First-principles data

- cubic TaNbCo4 (F-43m, #216), Mn incorporated on the Co sublattice, 1 in 16: PET-OMat-S (machine-learned potential) energy of substitution -0.07 eV
- SnSi4C3Ge2 (Cm), B substituting for C (site 1 of 3), 11.1% B: r²SCAN average DOS within approximately ±0.4 eV of the Fermi level 0.159 states/eV per atom